BaCoZn2Ga (space group P4/mmm) / r2SCAN meta-GGA / volume 21 Å³/atom
Sc₃Ru₂Ga₄ (space group C2/m) / r2SCAN meta-GGA / electrons per atom (filled shells, Sc 3d) 1.8 / band centre from the Fermi level (filled shells, Sc 3d) -2.05 eV / electrons per atom (filled shells, Ru 4d) 7.5 / band centre from the Fermi level (filled shells, Ru 4d) -2.09 eV / electrons per atom (filled shells, Ga 4s) 1.1 / band centre from the Fermi level (filled shells, Ga 4s) -6.69 eV
Y₂ReC₂ (space group Pnma) / r2SCAN meta-GGA / elastic constant (C44) 55.4 GPa / elastic constant (C55) 89.2 GPa / elastic constant (C66) 70.3 GPa
BaCu₂O₃ (space group Cmmm) / r2SCAN meta-GGA / elastic constant (C44) 18.0 GPa / elastic constant (C55) 34.6 GPa / elastic constant (C66) 83.5 GPa
Ba₃Ge₄Si₂ (space group C2/m) / r2SCAN meta-GGA / electrons per atom (filled shells, Ba 5p) 6.0 / band centre from the Fermi level (filled shells, Ba 5p) -13.88 eV / electrons per atom (filled shells, Ge 4s) 1.5 / band centre from the Fermi level (filled shells, Ge 4s) -8.48 eV / electrons per atom (filled shells, Ge 4p) 3.3 / band centre from the Fermi level (filled shells, Ge 4p) -2.75 eV
Tl₃U₃HfS₈ (space group R3̄m) / r²SCAN+rVV10 / energy of formation -1.4 eV/atom
Ac(CN₂)Cl (space group P2₁/m) / r2SCAN meta-GGA / electron mass (at 6° from a) 0.64 m_e / electron mass (at 6° from the normal to the ab plane) 2.4 m_e / electron mass (along b) 5.3 m_e
CuMnO₃F (space group C2/m) / r²SCAN+U / states at the Fermi level per eV per atom of its element (Cu 3d) 0.057 / states at the Fermi level per eV per atom of its element (Mn 3d) 0.082 / states at the Fermi level per eV per atom of its element (O 2p) 0.14 / states at the Fermi level per eV per atom of its element (F 2p) 0.021
CoSc₇I₁₂ (space group R3̄) / r²SCAN+SOC / valence spin splitting 0.00 meV / valence spin splitting coefficient α 0.00 eV Å / conduction spin splitting 0.00 meV / conduction spin splitting coefficient α 0.00 eV Å
PbCdO3 (space group R-3) / r²SCAN shifted to the HSE06 gap / refractive index at 589 nm (across c) 2.69 / refractive index at 589 nm (along c) 2.54
orthorhombic CsCaI3 (space group Pnma) / r²SCAN+rVV10 / bulk modulus 18 GPa
NbFe₅ (space group F4̄3m) / r2SCAN meta-GGA / nearest neighbours (Fe–Fe) 2.38 Å / nearest neighbours (Nb–Fe) 2.80 Å